PBEsol ΔSCF on r²SCAN+rVV10 geometries run on (101) face of alpha-cristobalite (SiO₂) bearing 4.9 silicon-bonded CH₃ groups per square nanometer, C atom (in C2H6N; bonded to 3 H and N; 0.2 Å above the adsorbate-free surface's top heavy atom; one of 2 alike) of reacted Sn(NMe2)4 (split into C7H21N3Sn (with CH3 from the slab, with no bond to the surface) and C2H6N (on Si)), θ = 0.61 nm⁻² (remark: not checked against measurements; other products may be lower) finished: C 1s core-level shift (CLS) referenced to C with 3 H and one N as bonded neighbors in the isolated Sn(NMe2)4 molecule = -0.99 eV